Computed values

| formula | case | theory | remark | result |
|---|---|---|---|---|
| diffusive transport of hydrogen along the Ir(111)/TiN(111) coincidence interface (TiN terminated by N) | matched at 16:13 surface cells, rotated by 13.9°, TiN strained by 0.8% and 0.8% | PBEsol | the same calculation in r2SCAN missed its lab check; an idealized interface | migration activation energy E_m of the H interstitial along [1̄01] 0.97 eV; migration activation energy E_m of the H interstitial along [12̄1] 0.97 eV |
| hydrogen diffusing along a symmetric Σ3 (112)[11̄0] tilt boundary in FCC copper | - | r2SCAN | this method missed its lab check | migration activation energy E_m of the H interstitial along [11̄0] 0.18 eV; migration activation energy E_m of the H interstitial along [111̄] 0.43 eV |